Calculated properties

Q: What does PBEsol give for tantalum arsenide (TaAs) (P6_3/mmc)?
A: The volume is 16.9 Å³ per atom.